Computed values

When an ordered alloy with Ge on 1 of 8 Si sites in Si [Fd-3m] (neutral Si7Ge cell of symmetry P-43m, in tension along [111], other stresses relaxed) is calculated with DFT-r2SCAN, the shortest Si–Si bond length at peak stress among bonds present in the unstrained crystal is 2.38 Å, the max. Si-Si interatomic distance at max. stress (zero-strain neighbor list) is 2.79 Å, the smallest silicon–germanium separation at maximum stress between atoms that were neighbours at zero strain is 2.43 Å and the max. Si-Ge interatomic distance at max. stress (zero-strain neighbor list) is 2.81 Å.